When the (010) orthorhombic Ga2AuMgBa surface (Imm2) (11.4 Å thin film) is calculated with optB88-vdW, the work function is 3.6 eV.
We ran LDA on a neutral Sb vacancy defect (VSb) in a sheet of InSbSe3 (20-atom simulation cell) (remark: doubtful) and found that its work function is 5.8 eV.
We ran PBEsol on the (11-20) rhombohedral CuNiSrSi surface (R3m) (4.0 Å thin film) and found that its work function is 3.5 eV.
We ran PBEsol on the (10-10) rhombohedral Cr3V3Ge2 surface (R32) (5.6 Å thin film) (remark: doubtful) and found that its work function is 4.3 eV.
When the (100) tetragonal Pd2ThGe2 surface (I4/mmm) (6.4 Å thin film) is calculated with MS-PBEl, the work function is 4.0 eV.
We ran LDA on the (11-20) hexagonal CaBSi surface (P-6m2) (8.8 Å thin film) and found that its work function is 3.6 eV.
When the (100) surface of PtAl3 (Pnma) (10.2 Å film) is calculated with r2SCAN, the work function is 4.3 eV.
When S substituting for P in a sheet of CrPO5 (1 in 4) is calculated with mBEEF, the work function is 6.6 eV.
When the (11-20) surface of YScAu2Ge2 (P3m1) (6.5 Å film) is calculated with r2SCAN, the work function is 4.3 eV.
When a (10-10)-oriented film of Zn6Zr2Sc (thickness ≈ 13 Å, indexed as {11-20} in the underlying hexagonal cell, Li substituted for the outermost Zn) is calculated with LDA, the work function is 3.5 eV.
When the (001) surface of WRu12 (Im-3) (10.7 Å film) is calculated with PBEsol, the work function is 4.9 eV.
When a (110)-oriented film of RhMnZr2 (~11 Å thick, outermost Mn replaced by Ni) is calculated with r2SCAN, the work function is 3.9 eV.
We ran HSE06 on the (100) orthorhombic Mo2BC surface (Cmcm) (7.7 Å thin film) and found that its work function is 4.3 eV.
When the (11-20) trigonal Co2RhLa6 surface (P-31m) (3.5 Å thin film) is calculated with r2SCAN+rVV10, the work function is 2.8 eV.
When the (110) tetragonal AlZn2La3 surface (P4/mmm) (7.8 Å thin film) is calculated with HSE06, the work function is 3.1 eV.
When the (10-10) hexagonal Al3AuLa3Si2 surface (P-62m) (18.7 Å thin film) is calculated with HISS, the work function is 2.4 eV.
When the (100) orthorhombic CoTiGe surface (Pnma) (6.1 Å thin film) is calculated with r2SCAN+rVV10, the work function is 3.2 eV.
When the (10-10) hexagonal Ag5Se surface (P-62m) (4.4 Å thin film) is calculated with r2SCAN, the work function is 4.2 eV.
When a freestanding sheet of monoclinic Cr2NbSe6 (C2/m) (2 monolayers) is calculated with r2SCAN+rVV10, the work function is 5.9 eV.
We ran LDA on a (110)-oriented film of Al3Ni2Mn (~8 Å thick, outermost Al replaced by In) and found that its work function is 4.5 eV.
We ran r2SCAN on a neutral Se vacancy (site 2 of 4) in a sheet of Hf3TiSe8 (36-atom cell) and found that its work function is 5.0 eV.
When the (100) tetragonal AuRuTa surface (I4mm) (13.2 Å thin film) is calculated with r2SCAN+rVV10+SOC, the work function is 4.2 eV.
We ran HSE06 on Br replacing Se (BrSe) (next to 3 Bi) in a sheet of Ge2Bi2Se5 (5% Br-doped) (remark: doubtful: the cells may differ in a second way, such as a distortion that only some of them made, so their differences needn't come from the stated change) and found that its work function is 4.2 eV.
When the (100) tetragonal SnIr2SrSb surface (P4/nmm) (6.6 Å thin film) is calculated with HSE06, the work function is 3.8 eV.